Formula & Case & Theory & Remark & Electronic reaction energy [eV] & Reaction free energy with each gas at 1 bar (200 °C) [eV] & Reaction free energy with each gas at 1 bar (300 °C) [eV] & Reaction free energy with each gas at 1 bar (400 °C) [eV] \\
\hline
reaction Ni(tmeda)Cl2(g) + 6 [AlH(CH3)2]2(g) → NiAl3(s) + 7 Al(CH3)3(g) + 2 Al(CH3)2Cl(g) + CH3N(CH3)CH2CH2NCH2(g) + 13/2 H2(g) & tmeda: tetramethylethylenediamine & rev-vdW-DF2 & this method missed its lab check, putting depositions too far uphill & 1.57 & -6.07 & -7.50 & -8.93 \\
reaction 1/2 [Cu(Me-amd)]2(g) + 5/2 H2O2(g) → Cu(s) + CH3NC(CH3)NCO(g) + 4 H2O(g) & Me-amd: N,N'-dimethylacetamidinate & rev-vdW-DF2 & this method missed its lab check, putting depositions too far uphill & -7.28 & -8.88 & -9.19 & -9.50 \\